SrCu3Ge2 (C2/m) by DFT (r2SCAN) → states at the Fermi level per eV per atom of its element (Sr 4d) 0.42, states at the Fermi level per eV per atom of its element (Cu 3d) 0.15, states at the Fermi level per eV per atom of its element (Ge 4s) 0.031, states at the Fermi level per eV per atom of its element (Ge 4p) 0.60
BaCoAl<sub>6</sub> (P4/mmm, #123) by DFT (r2SCAN) → states at the Fermi level per eV per atom of its element (Ba 5d) 0.42, states at the Fermi level per eV per atom of its element (Co 3d) 0.94, states at the Fermi level per eV per atom of its element (Al 3p) 0.31
La<sub>2</sub>AuGa<sub>3</sub> (Pmm2, #25) by DFT (r2SCAN) → states at the Fermi level per eV per atom of its element (La 5d) 0.97, states at the Fermi level per eV per atom of its element (La 4f) 0.085, states at the Fermi level per eV per atom of its element (Au 5d) 0.11, states at the Fermi level per eV per atom of its element (Ga 4s) 0.016, states at the Fermi level per eV per atom of its element (Ga 4p) 0.47
Ba<sub>2</sub>In<sub>3</sub>Ge<sub>2</sub> (C2/m, #12) by DFT (r2SCAN) → states at the Fermi level per eV per atom of its element (Ba 5d) 0.41, states at the Fermi level per eV per atom of its element (In 5s) 0.082, states at the Fermi level per eV per atom of its element (In 5p) 0.31, states at the Fermi level per eV per atom of its element (Ge 4s) 0.019, states at the Fermi level per eV per atom of its element (Ge 4p) 0.27